Simulation summary

Calculations on InNaTe2 (I4/mcm, tetragonal) with HSE06 yield a calculated electronic band gap of 1.29 eV. Calculations on InCu2Pd (P4/mmm, tetragonal) with HSEsol yield a calculated electronic band gap of 0.00 eV.